Task: estimate the rev-vdW-DF2 result for CH3CC* on Al-terminated θ-CuAl2(001) (remark: the surface itself rearranges).
Answer: nearest-neighbour C_ads–Al_surf distance 2.00 Å, longest C–C bond in the adsorbed species 1.51 Å and internal C-H bond length of the adsorbate 1.10 Å

Q: What does HSE06 give for a Pt(i) center in β-silicon nitride [P63/m, hexagonal] (total magnetic moment 0 μB for q = +2 and 1 μB for q = +1) (remark: the spin is unsure)?
A: The transition level ε(1+/2+) measured from the VBM is 0.93 eV and the transition level ε(1+/2+) measured down from the CBM is 4.84 eV.